| compound | case | theory | remark | isotropic hf interaction constant a of ⁶⁹Ga [MHz] | Ga-69 dipolar hyperfine constant A_dip (A∥ = A_iso + 2A_dip) [MHz] |
|---|---|---|---|---|---|
| gallium mononitride | nitrogen interstitial neighboring substitutional scandium on the gallium site, charge +1, spin 1, about Cs symmetry, nucleus: Ga with 4 N at 1.95 to 1.96 Å, 3.62 Å from the atom with the most spin | DD-PBE0 on HSE06 geometries | the isotropic part lacks core polarization | -5.75 | 0.43 |